Relaxed structures from a DFT study of the aqueous cleavage of the Si-O bond of SiF3-OAl(OH)3⁻ (a cluster model of a silicate of Al) by HF; 3 further explicit waters

They can include metastable forms and fragments. Learned potentials proposed many of the starting structures.

The reactants' complex (1 Al, 4 F, 10 H, 7 O and 1 Si atoms, charge -1, singlet), relaxed in B3LYP-D4 in a continuum of water:
23
pbc="F F F"
O 0.112 -1.099 2.188
Al 0.034 -1.165 0.436
O -1.461 -0.41 -0.197
O 0.086 -2.749 -0.303
O 1.384 -0.151 -0.089
Si 1.849 1.184 -0.746
F 3.184 1.018 -1.602
F 2.177 2.338 0.307
F 0.791 1.832 -1.749
F -1.958 -0.456 -2.494
O 0.048 1.519 2.883
O 0.121 -2.172 -3.035
O -1.65 2.099 0.82
H -0.519 -1.626 2.698
H -1.609 0.516 0.132
H 0.755 -3.376 0.003
H 0.944 1.861 2.747
H 0.113 0.545 2.691
H -1.723 -0.429 -1.386
H -0.624 -1.535 -2.99
H 0.195 -2.474 -2.101
H -1.245 2.745 0.222
H -1.003 1.989 1.563

The products' complex (1 Al, 4 F, 10 H, 7 O and 1 Si atoms, charge -1, singlet), relaxed in B3LYP-D4 in a continuum of water:
23
pbc="F F F"
O 2.599 0.327 0.202
Al 1.307 1.284 0.901
O 1.913 2.848 1.371
O 0.002 1.489 -0.396
O 0.392 0.383 2.095
Si -2.691 -1.022 0.319
F -4.147 -0.7 0.994
F -3.136 -2.635 0.134
F -2.357 0.683 0.414
F -2.575 -0.878 -1.32
O 1.792 -1.773 -1.272
O 0.003 -0.104 -2.418
O -1.381 -1.422 1.215
H -0.771 -0.705 1.54
H 1.296 3.488 1.751
H -0.92 1.322 -0.071
H 2.525 -2.084 -1.823
H -0.884 -0.483 -2.283
H 2.168 -1.034 -0.719
H 3.34 0.792 -0.211
H 0.072 0.91 -1.241
H 0.819 0.121 2.921
H 0.635 -0.803 -2.103

An intermediate (1 Al, 4 F, 10 H, 7 O and 1 Si atoms, charge -1, singlet), relaxed in B3LYP-D4 in a continuum of water:
23
pbc="F F F"
O -0.772 2.087 2.181
Al -0.868 0.993 0.828
O -2.438 0.763 0.079
O -0.349 -0.681 1.434
O 0.273 1.45 -0.384
Si 1.443 0.965 -1.378
F 1.811 -0.626 -1.564
F 0.405 0.812 -2.746
F 2.3 2.085 -2.212
F 2.678 1.02 -0.159
O -1.842 -0.723 -2.134
O 2.221 -0.601 1.972
O -0.834 -2.516 -0.354
H -1.42 1.997 2.892
H -3.188 0.493 0.625
H -0.504 -1.44 0.778
H 2.487 0.016 1.253
H -1.076 -0.21 -2.463
H -2.179 -0.175 -1.38
H 0.62 -0.719 1.716
H 2.416 -0.131 2.797
H -0.019 -2.92 -0.689
H -1.167 -1.939 -1.094

An intermediate (1 Al, 4 F, 10 H, 7 O and 1 Si atoms, charge -1, singlet), relaxed in B3LYP-D4 in a continuum of water:
23
pbc="F F F"
O 0.694 -0.102 -2.369
Al 0.716 -1.106 -0.944
O 1.415 -2.661 -1.253
O 1.514 -0.258 0.46
O -0.965 -1.171 -0.298
Si -1.912 -0.476 1.199
F -3.286 -0.621 0.215
F -2.828 0.138 2.476
F -1.629 1.094 0.588
F -2.121 -2.071 1.746
O 2.206 2.213 -0.021
O -0.14 2.319 -1.391
O -0.39 -0.347 2.075
H -0.26 -1.091 2.68
H 1.509 -3.285 -0.52
H 1.844 0.688 0.316
H 2.209 2.775 0.769
H 0.146 1.512 -1.885
H 1.361 2.426 -0.499
H 1.445 -0.124 -2.977
H 0.814 -0.235 1.234
H -1.61 -1.572 -0.901
H -0.731 1.954 -0.701

An intermediate (1 Al, 4 F, 10 H, 7 O and 1 Si atoms, charge -1, singlet), relaxed in B3LYP-D4 in a continuum of water:
23
pbc="F F F"
O 1.986 0.435 1.073
Al 1.608 0.198 -0.629
O 1.487 -1.52 -0.968
O 2.722 0.937 -1.756
O -0.005 1.033 -0.816
Si -1.823 0.659 -0.758
F -2.016 1.626 -2.124
F -3.469 0.318 -0.675
F -1.536 -0.721 -1.668
F -1.995 1.984 0.271
O -0.097 0.635 2.68
O -1.534 -0.357 0.751
O -0.356 -2.674 0.559
H 2.809 0.068 1.425
H 0.107 1.984 -0.974
H -1.045 0.081 1.522
H 1.387 -1.786 -1.893
H 2.898 1.884 -1.678
H 0.37 -2.347 -0.049
H -0.26 1.573 2.866
H -1.145 -1.286 0.644
H 0.753 0.61 2.149
H -0.848 -3.334 0.047

An intermediate (1 Al, 4 F, 10 H, 7 O and 1 Si atoms, charge -1, singlet), relaxed in B3LYP-D4 in a continuum of water:
23
pbc="F F F"
O 0.603 -1.733 2.553
Al -0.161 -1.049 1.143
O -1.704 -0.334 1.578
O -0.536 -2.101 -0.214
O 0.866 0.354 0.483
Si 2.427 0.23 -0.163
F 2.421 1.865 -0.521
F 2.386 -1.414 0.22
F 3.745 0.418 0.776
F 2.666 -0.136 -1.732
O -1.261 -0.569 -2.334
O -0.432 2.523 0.224
O -2.586 1.12 -0.552
H 1.514 -2.039 2.456
H -1.739 0.216 2.372
H 0.154 -2.715 -0.499
H 0.387 1.27 0.385
H -1.824 -1.097 -2.918
H -0.99 -1.187 -1.603
H -0.058 3.083 -0.474
H -1.278 2.147 -0.15
H -2.393 0.572 0.252
H -2.207 0.577 -1.282
